First-principles data

[r²SCAN+rVV10] Rb₂K₃NaCl₆ [C2/m, no. 12]: formation energy per atom = -2.24 eV atom⁻¹